Computed values

| formula | system | theory | remark | result |
|---|---|---|---|---|
| SiHN(CH3)2* → SiN(CH3)2* + H* on the Sc/Si-terminated ScSi(010) surface (lattice constants c < a < b) | - | harmonic transition-state theory on optB88-vdW//rev-vdW-DF2 | the same calculation in rev-vdW-DF2 missed its lab check on barriers | log10 of the forward rate constant in s⁻¹ (200 °C) 9.5; log10 of the forward rate constant in s⁻¹ (300 °C) 10.1; log10 of the forward rate constant in s⁻¹ (400 °C) 10.6; log10 of the backward rate constant in s⁻¹ (300 °C, per site at unit coverages) 7.9 |
| reaction Ru(acac)2(CO)2* → Ru(acac)2(CO)* + CO* on Ru(0001) precovered with 5.0 CH3 per nm² | 1.59 nm² cell, acac: acetylacetonate | harmonic transition-state theory on rev-vdW-DF2 | this method missed its lab check on clean surfaces' barriers; may be too fast, as any rise to the separated fragments isn't counted | log10 of the forward rate constant in s⁻¹ (200 °C) 10.3; log10 of the forward rate constant in s⁻¹ (300 °C) 10.7; log10 of the forward rate constant in s⁻¹ (400 °C) 11.0 |
| CHCHCCH(O)CH2CH2CC(ads) → CCHCCH(O)CH2CH2CC(ads) + H(ads) on the Ir(100) surface | - | harmonic transition-state theory on RPBE//rev-vdW-DF2 | - | log10 of the forward rate constant in s⁻¹ (200 °C) 3.5; log10 of the forward rate constant in s⁻¹ (300 °C) 5.2; log10 of the forward rate constant in s⁻¹ (400 °C) 6.5; log10 of the backward rate constant in s⁻¹ (300 °C, per site at unit coverages) 6.7 |
| reaction Hf(NH2)CpCl* + H* → Hf(NH2)(Cp)* + HCl* on Hf/N-terminated HfN(100) | - | harmonic transition-state theory on RPBE//rev-vdW-DF2 | freeing the products takes more than this barrier; probably too high; only an estimate, as no saddle converged; a reactant or product has no intact minimum | log10 of the forward rate constant in s⁻¹ (200 °C, per site at unit coverages) -16.0; log10 of the forward rate constant in s⁻¹ (300 °C, per site at unit coverages) -10.7; log10 of the forward rate constant in s⁻¹ (400 °C, per site at unit coverages) -7.0 |
| SiI2N(C(CH3)(NCH(CH3)2))(CH(CH3)2)* → SiIN(C(CH3)(NCH(CH3)2))(CH(CH3)2)* + I* on the Co/Si-terminated CoSi2(110) surface | - | harmonic transition-state theory on r2SCAN+rVV10//rev-vdW-DF2 | the same calculation in rev-vdW-DF2 missed its lab check on barriers; the saddle has no imaginary mode on a rigid slab | log10 of the forward rate constant in s⁻¹ (200 °C) 11.5; log10 of the forward rate constant in s⁻¹ (300 °C) 11.7; log10 of the forward rate constant in s⁻¹ (400 °C) 11.9; log10 of the backward rate constant in s⁻¹ (300 °C, per site at unit coverages) 7.4 |
| the reaction MoCl4* + H* → MoCl3* + HCl* on Mo/Si-terminated tetragonal MoSi2(110) | - | harmonic transition-state theory on rev-vdW-DF2 | this method missed its lab check on barriers; the path's real top is probably higher; only an estimate, as no saddle converged | log10 of the forward rate constant in s⁻¹ (200 °C, per site at unit coverages) -5.3; log10 of the forward rate constant in s⁻¹ (300 °C, per site at unit coverages) -1.7; log10 of the forward rate constant in s⁻¹ (400 °C, per site at unit coverages) 0.7; log10 of the backward rate constant in s⁻¹ (300 °C, per site at unit coverages) 11.1 |
| cleavage of one Mo–N(CH3)2 bond in adsorbed Mo((CH3)3CN)2(N(CH3)2)2 to give Mo((CH3)3CN)2(N(CH3)2)* + N(CH3)2* on the Mo(110) slab precovered by 5.7 CH3 species per nm² | surface cell area 1.75 nm² | harmonic transition-state theory on rev-vdW-DF2 | this method missed its lab check on clean surfaces' barriers; the saddle has no imaginary mode on a rigid slab; getting through the layer probably has a higher barrier; may be too fast, as any rise to the separated fragments isn't counted | log10 of the forward rate constant in s⁻¹ (200 °C) -0.1; log10 of the forward rate constant in s⁻¹ (300 °C) 0.9; log10 of the forward rate constant in s⁻¹ (400 °C) 1.6; log10 of the reaction probability per collision from the gas (300 °C, if the layer doesn't block it) -11.3 |
| surface reaction of adsorbed SiH4 with adsorbed Br, giving adsorbed SiH3 and HBr, on Si-terminated tetragonal WSi2(112) carrying 6.4 pre-adsorbed Br per nm² | surface cell area 1.24 nm² | harmonic transition-state theory on optB88-vdW//rev-vdW-DF2 | the same calculation in rev-vdW-DF2 missed its lab check on clean surfaces' barriers; the surface itself rearranges; the layer rearranges into a higher form than its reference, and a lower one may exist; the layer has a lower arrangement that the search missed; the barrier may be too high, as the path starts above the reactants' lowest state | log10 of the forward rate constant in s⁻¹ (200 °C, per site at unit coverages) -12.3; log10 of the forward rate constant in s⁻¹ (300 °C, per site at unit coverages) -8.1; log10 of the forward rate constant in s⁻¹ (400 °C, per site at unit coverages) -5.1 |